Simulation summary

Compound & Space group & Theory & Bulk elastic modulus [GPa] \\
\hline
Pb2HfS4 & No. 55 & r2SCAN & 30 \\
ordered Zn0.75Cd0.25GeAs1.5Sb0.5 & No. 1 & SevenNet-0 (machine-learned potential) & 48 \\